Calculated properties

Q: What does r2SCAN+rVV10//rev-vdW-DF2 give for the reaction Si2H6* → 2 SiH3* on Ni/Si-terminated NiSi(111) precovered with 1.3 iPr-amd per nm² (1.54 nm² cell, iPr-amd: N,N'-diisopropylacetamidinate) (remark: the same calculation in rev-vdW-DF2 missed its lab check on clean surfaces' barriers; any barrier to entering the layer is left out)?
A: The transition-state energy relative to the gas-phase reactant is -0.04 eV.

Q: What does r2SCAN give for hexagonal WC (P-6m2, #187) (structure type WC, compressive load ∥ [10-10], other σij = 0) (remark: not checked against measurements; in r2SCAN an instability sets in before the peak)?
A: The compressive σ_ideal (Cauchy stress, first peak) is 109.5 GPa, the engineering compressive strain at the ideal compressive strength is 16 % and the σ_ideal/E is 0.171.

Task: estimate the TASK result for an O vacancy near the interface of ZrO₂/SiO₂ on Si(001) (a-ZrO₂ region, 0.1 Å from interface 3 (second interface of SiO₂ with ZrO₂), 1-fold Si, 2-fold Zr coordinated) (remark: one site in one model; a metastable level in HSE06; a lower structure may be missing; the same calculation in HSE06 missed its lab check).
Answer: thermodynamic charge-state transition energy (+2/+1) from the top of the silicon valence band 0.92 eV

Q: What does rev-vdW-DF2 on r2SCAN+rVV10 geometries give for one Kr atom in Nb₂O₅ (amorphous) (lowest-energy interstitial site of one cell, centre 2.92 Å from the nearest pristine host atom, shortest contact with the host Kr···O 3.17 Å) (remark: not checked against measurements; a learned potential made the glass; bonds of the glass change)?
A: The ΔE_sol (free gas → dissolved state, negative if exothermic) is -0.24 eV.

Q: What does r2SCAN+rVV10 give for Pca21 La:HfO₂ (6.25% La on the cation sublattice, 1.56% compensating V_O on the O sublattice, dopants filling adjacent (001) cation planes in sequence) (variable-cell relaxation to zero stress, Hf₃₀La₂O₆₃ supercell) (remark: not checked against measurements)?
A: The arithmetic mean of the Voigt and Reuss bulk moduli is 210 GPa and the Hill average of the shear modulus, μH is 109 GPa.

Q: What does HSE06 give for a Sb antisite on the Ga site (Sb(Ga)) in zincblende GaSb (F-43m, #216) (total spin moment of 0 μB in the +2 charge state and 1 μB in the +1 charge state) (remark: such barriers missed their lab check, and real ones can be far lower)?
A: The ΔEb for e⁻ capture (Marcus), initial charge state +2 is 0.28 eV, the classical activation energy for hole capture at charge +1, from the CC diagram is 0.22 eV and the Marcus-theory energy barrier to hole capture, initial charge +1 is 0.22 eV.

Task: estimate the r2SCAN+rVV10 result for the etch step H(g) → H (on the site's neighbour Ge), with the surface's Ge-Ge parted (the first reaction of H• near the Ge-Ge back bond of (*Ge)(*Si)GeH2; once the site has reacted with 1 H2) on Si₀.₅Ge₀.₅(100)-(2×1):H (one H per dimer atom) (near the site: one Ge that starts bonded to Si at 2.39, Ge at 2.43, Ge at 2.44 and Ge at 2.45 Å, 1.22 nm² cell) (remark: its k-points omit Γ, so the gap may be too wide; one random arrangement of the alloy).
Answer: HOMO level of the slab before the etch step (E_vac = 0) -5.07 eV and E_LUMO (slab, before reaction, vs. vacuum) -3.31 eV

Q: What does r2SCAN on HSE06 geometries give for a Mo-on-Zn substitution (Mo(Zn)) in wurtzite ZnO (charge +2, spin 1, about C3v symmetry, nucleus: Zn with 4 O at 1.93 to 2.05 Å, 3.36 Å from the atom with the most spin, mean of 6 alike) (remark: the isotropic part lacks core polarization)?
A: The isotropic hyperfine coupling constant of ⁶⁷Zn is 2.34 MHz and the b(⁶⁷Zn) (hyperfine convention A∥ = a + 2b) is 0.15 MHz.

Q: What does DD-r2SCAN give for an O-site vacancy neighboring a Mg-on-Hf substitution (V(O)–Mg(Hf)) in monoclinic HfO₂ (O site, CN = 3 (Hf), d_avg = 2.08 Å, M = 0 μB (q = +2), 1 μB (q = +1)) (remark: one charge is never the lowest (negative U); such values missed their lab check)?
A: The Franck–Condon energy EFC in final charge state +1, from the ground-state geometry of initial charge state +2 is 4.26 eV.

Task: estimate the r2SCAN+rVV10 result for the etch step *GaF + *NH + HF(g) → *GaF-F + *NH-H (HF splitting its H-F bond over GaF and NH) on GaN(10-10) surface with one terminal Ga-F bond per top-layer Ga and one terminal N-H bond per top-layer N (A_cell = 0.99 nm²) (remark: charges from the smooth valence density).
Answer: Bader charge of the reacting Ga atom at the transition state 1.82 e, Bader charge of the reacting N atom at the transition state -1.58 e, Bader charge of the reacting F atom at the transition state -0.74 e and Bader charge of the reacting H atom at the transition state 0.61 e

Q: What does HSE06 give for Bi on Ge's site next to In on Ge's site in diamond-cubic Ge (Fd-3m) (in its lowest form at each charge)?
A: The P_min (q = 0), lowest principal value of the elastic dipole tensor Pij (P > 0 for expansion) is 11.1 eV, the intermediate principal elastic dipole component, charge 0 (sign convention: positive = expansive) is 12.3 eV and the largest principal value of the elastic dipole tensor in charge state 0 (positive for lattice expansion) is 12.3 eV.

Task: estimate the HSE06 on r2SCAN geometries result for an O atom (bonded to 3 In and 1 Ga; 1.98 Å from the defect) at interstitial H (charge +1; as a hydroxyl; nearest metals Ga at 2.2 Å, In at 2.6 Å, In at 3.0 Å, Ga at 3.1 Å and In at 3.2 Å) in amorphous oxide of In and Ga in the atomic ratio 3:1 (remark: such values missed their lab check; a learned potential made the glass).
Answer: ¹⁷O quadrupolar coupling constant C_Q -2.68 MHz

Task: estimate the HSE06 result for a Mn-on-Zr substitution (Mn(Zr)) in monoclinic ZrO₂ (total spin moment of 3 μB in the 0 charge state and 4 μB in the -1 charge state).
Answer: mass-weighted lattice relaxation ΔQ between the 0 and -1 charge states 2.38 amu^½ Å and largest atomic displacement between the 0 and -1 charge states 0.26 Å

Q: What does LDA give for antipolar orthorhombic (Pbca) Hf0.5Zr0.5O2 with Ca on 6.25% of the cation sites and Ta on 12.5% of the cation sites (stress-free, one quasi-random Hf13Zr13Ta4Ca2O64 cell) (remark: not checked against measurements)?
A: The calculated band gap (counting any defect levels) is 3.2 eV.

Q: What does r2SCAN+rVV10//rev-vdW-DF2 give for the reaction Ni(tmeda)Cl2(g) + CH3CH2OH(g) → Ni(s) + tmeda(g) + CH3CHO(g) + 2 HCl(g) (tmeda: tetramethylethylenediamine) (remark: this method missed its lab check, putting depositions too far uphill)?
A: The electronic contribution to the reaction energy is 2.44 eV, the reaction free energy ΔG(T = 200 °C, pi = 1 bar for each gas) is 0.54 eV, the reaction free energy ΔG(T = 300 °C, pi = 1 bar for each gas) is 0.22 eV and the reaction free energy ΔG(T = 400 °C, pi = 1 bar for each gas) is -0.10 eV.

Q: What does RPBE at r2SCAN's lattice give for a La-site vacancy neighboring an Al-on-La substitution (V(La)–Al(La)) in hexagonal La₂O₃ (charge -3, C1 but nearly Cs symmetry, local vibrational mode: the 2nd highest of 4) (remark: its lab check passed, but had no case like this)?
A: The harmonic wavenumber is 645 cm-1.

Task: estimate the r2SCAN result for an O atom (bonded to 1 In and 2 Ga; 2.71 Å from the defect) at an O vacancy (charge +2; the missing O was bonded to 1 In and 2 Ga; nearest metals Ga at 2.6 Å, In at 2.6 Å, Ga at 2.8 Å, Ga at 3.0 Å and Ga at 3.2 Å) in amorphous oxide with a metal composition of In:Ga:Zn = 1:4:1 (remark: such values missed their lab check; a learned potential made the glass).
Answer: ¹⁷O quadrupolar coupling constant C_Q 5.91 MHz and electric-field-gradient (EFG) asymmetry η 0.16

Q: What does r2SCAN with HSE06 band edges give for a B-on-O substitution (B(O)) in B-Ta₂O₅ (site 8f (2 × Ta, mean bond length 1.92 Å)) (remark: such peaks were too low in GaN)?
A: The vertical emission energy for radiative hole capture by the 0 state is 3.30 eV.

Q: What does r2SCAN give for vacancy-mediated migration of Si in hexagonal MoC (P-6m2, #187) (substitutional on the C site, paired with a C vacancy, chemical potentials limited by the elemental phases or spontaneous vacancy formation, competing compounds neglected) (remark: this method missed its lab check; diffusion in real samples may be far faster)?
A: The activation energy of diffusion with equilibrium vacancies, Mo-rich is 4.06 eV and the activation energy of diffusion with equilibrium vacancies, C-rich is 4.49 eV.

Q: What does HSE06 ΔSCF give for an added O atom (bonded to 1 H at 0.96 Å and 1 Si at 1.64 Å with an angle of 119°; 0.6 Å into the amorphous SiO2 from the interface) at a Si dangling bond (backed by two Si and one Ge, a model of the Pb1 centre) with added OH (charge 0; 0.2 Å into the amorphous SiO2 from the interface) in a stack of SiO₂ on Si₀.₇₅Ge₀.₂₅(001) biaxially strained to the Si lattice constant (remark: atoms' shifts narrowly missed their lab check; one small model of the interface; the alloy is an ordered stand-in)?
A: The EB − ⟨EB⟩ for O 1s (average taken inside the amorphous SiO₂ without the defect) is -1.52 eV.

Task: estimate the RPBE on rescaled r2SCAN geometries result for an unsupported (112) film with a thickness of 0.68 nm, made of tetragonal NbAs (I4₁md, #109) (non-symmetric slab, 6 layers of atoms, niobium-terminated upper face decorated with ordered nitrogen adatoms at an areal density of 3.2 nm⁻²) (remark: functionals differ widely on its moments).
Answer: electronic density of states D(EF) per atom of the conducting material 0.807 states/(eV atom)

Task: estimate the HISS result for a N-site vacancy neighboring a Ga-on-Al substitution (V(N)–Ga(Al)) in 2H-AlN (total spin moment of 1 μB in the 0 charge state and 0 μB in the -1 charge state, with a metastable structure in the 0 charge state) (remark: such values missed their lab check).
Answer: Franck–Condon energy EFC in final charge state 0, from the ground-state geometry of initial charge state -1 0.87 eV, Huang–Rhys factor in charge state 0, starting from the geometry of charge state -1 16, effective phonon energy at charge 0, 0/-1 configuration coordinate 46 meV, Franck–Condon energy EFC in final charge state -1, from the ground-state geometry of initial charge state 0 0.84 eV, Huang–Rhys factor in charge state -1, starting from the geometry of charge state 0 15 and effective phonon energy at charge -1, 0/-1 configuration coordinate 48 meV

Task: estimate the r2SCAN+rVV10//rev-vdW-DF2 result for atomically adsorbed hydrogen on CH₃-covered NiSi₂(111) (Si-terminated, initial CH₃ coverage 5.2/nm²) (slab cell with a surface area of 1.15 nm²) (remark: the same calculation in rev-vdW-DF2 missed its lab check on clean surfaces).
Answer: formation energy E_f with respect to gaseous H₂ -0.39 eV and change in adsorption energy relative to the clean surface (positive = weaker binding) 0.03 eV

Task: estimate the RPBE result for chlorine as an impurity at the Σ = 11 (113) symmetrical tilt boundary about [1-10] in b.c.c. tungsten (1.0 solute atoms/nm²) (remark: the same calculation in r2SCAN missed its lab check).
Answer: most negative segregation energy among the sites, from the most stable site in bulk W (negative = attractive) -2.80 eV